Computed values

At the EAM (force field) level, Ta3W4 (R3) shows a G_Hill of 111.4 GPa, an E_Hill of 291.6 GPa, an elastic constant C11 of 410.5 GPa, an elastic constant C12 of 180.4 GPa, an elastic constant C13 of 171.1 GPa and an elastic constant C33 of 428.0 GPa.
According to GW (G0W0@PBE), BiSbS2I2 (Pmn2_1) (uniaxial [100] strain of +1.5%, laterally clamped) has a calculated energy gap of 2.19 eV.